Simulation summary

- Sb2OTe2 (space group No. 129), (100) surface plane: r2SCAN+rVV10 E_vac − E_VBM 4.83 eV
- SrMgF4 (space group Cmc21), (010) surface: r²SCAN E_vac − E_VBM 8.45 eV